{"formula": "GeNiSc", "sg": "Pnma", "xc": "r2SCAN meta-GGA", "rms displacement along one axis at 298 K (Sc) [Å]": 0.077, "rms displacement along one axis at 298 K (Ni) [Å]": 0.083, "rms displacement along one axis at 298 K (Ge) [Å]": 0.073}
{"formula": "Ca3GaN3", "sg": "Cmcm", "xc": "r2SCAN meta-GGA", "rms displacement along one axis at 298 K (Ca) [Å]": 0.083, "rms displacement along one axis at 298 K (Ga) [Å]": 0.074, "rms displacement along one axis at 298 K (N) [Å]": 0.087}
{"formula": "CuMgO6Se2", "sg": "C2/m", "xc": "r2SCAN meta-GGA", "rms displacement along one axis at 298 K (Cu) [Å]": 0.094, "rms displacement along one axis at 298 K (Mg) [Å]": 0.098, "rms displacement along one axis at 298 K (Se) [Å]": 0.092, "rms displacement along one axis at 298 K (O) [Å]": 0.107}
{"formula": "YRh2PtB", "sg": "P4/mmm", "xc": "r2SCAN meta-GGA", "rms displacement along one axis at 298 K (Y) [Å]": 0.073, "rms displacement along one axis at 298 K (Rh) [Å]": 0.072, "rms displacement along one axis at 298 K (Pt) [Å]": 0.076, "rms displacement along one axis at 298 K (B) [Å]": 0.078}
{"formula": "As2CaGa2", "sg": "P6_3/mmc", "xc": "r2SCAN meta-GGA", "rms displacement along one axis at 298 K (Ca) [Å]": 0.100, "rms displacement along one axis at 298 K (Ga) [Å]": 0.095, "rms displacement along one axis at 298 K (As) [Å]": 0.087}
{"formula": "Mg(HSeO3)2·4H2O", "sg": "C2/c", "xc": "r2SCAN+rVV10", "rms displacement along one axis at 298 K (Mg) [Å]": 0.115, "rms displacement along one axis at 298 K (H) [Å]": 0.187, "rms displacement along one axis at 298 K (Se) [Å]": 0.126, "rms displacement along one axis at 298 K (O) [Å]": 0.154}
{"formula": "Ba2Cu(PO4)2", "sg": "C2/m", "xc": "r2SCAN meta-GGA", "rms displacement along one axis at 298 K (Ba) [Å]": 0.090, "rms displacement along one axis at 298 K (Cu) [Å]": 0.084, "rms displacement along one axis at 298 K (P) [Å]": 0.082, "rms displacement along one axis at 298 K (O) [Å]": 0.108}
{"formula": "CrF4Tl", "sg": "C2/c", "xc": "r2SCAN+U", "rms displacement along one axis at 298 K (Tl) [Å]": 0.176, "rms displacement along one axis at 298 K (Cr) [Å]": 0.082, "rms displacement along one axis at 298 K (F) [Å]": 0.126}
{"formula": "Cu2GaInTe4", "sg": "I-4", "xc": "r2SCAN+rVV10", "rms displacement along one axis at 298 K (Cu) [Å]": 0.130, "rms displacement along one axis at 298 K (In) [Å]": 0.116, "rms displacement along one axis at 298 K (Ga) [Å]": 0.112, "rms displacement along one axis at 298 K (Te) [Å]": 0.106}
{"formula": "CaO6Y2Zr", "sg": "R3", "xc": "r2SCAN meta-GGA", "rms displacement along one axis at 298 K (Ca) [Å]": 0.076, "rms displacement along one axis at 298 K (Y) [Å]": 0.068, "rms displacement along one axis at 298 K (Zr) [Å]": 0.063, "rms displacement along one axis at 298 K (O) [Å]": 0.080}
{"formula": "bismuth chromite", "sg": "C2/c", "xc": "r2SCAN+U", "rms displacement along one axis at 298 K (Bi) [Å]": 0.075, "rms displacement along one axis at 298 K (Cr) [Å]": 0.057, "rms displacement along one axis at 298 K (O) [Å]": 0.085}
{"formula": "F5GaMg", "sg": "C222_1", "xc": "r2SCAN meta-GGA", "rms displacement along one axis at 298 K (Mg) [Å]": 0.079, "rms displacement along one axis at 298 K (Ga) [Å]": 0.073, "rms displacement along one axis at 298 K (F) [Å]": 0.095}